Computed values

compound  symmetry  case  functional  result
Nb3W(PO4)6  R3  -  r2SCAN+rVV10  largest atomic moment 1.05 μB; magnetisation 0.07 T; lead of parallel spins over the best other order 21 meV per magnetic atom
monoclinic SrMnGe2O6  No. 15  -  DFT-HSE06  net magnetic moment 0.0 μB/atom
triclinic Ca2Bi10O17  No. 1  -  r2SCAN+rVV10  computed excess of a free layer's least direct gap over its band gap 0.00 eV; depth of a free layer's highest filled level below the vacuum's 4.82 eV; step in the vacuum level across a free layer 0.29 eV; computed excess of a free layer's band gap over the crystal's 0.41 eV; net moment of a free layer 0 μB per nm²
orthorhombic CaMnO3  -  -  r2SCANh  volume 10 Å³/atom
tetragonal HfNi2Rh  No. 123  neutral point defect v_Hf  DFT-r2SCAN  change of the net moment by a vacancy 2.79 μB
rhombohedral Ca3ScCrO6  No. 167  -  DFT-r2SCAN  largest atomic moment 2.31 μB; magnetisation 0.00 T; lead of parallel spins over the best other order -14 meV per magnetic atom
Ca2MgAsN  P21/m  (10-1) surface  DFT-r2SCAN  surface energy 0.8 J/m2
Y7ScO12  C2/c  -  DFT-r2SCAN  shear modulus 67 GPa; Young's modulus 176 GPa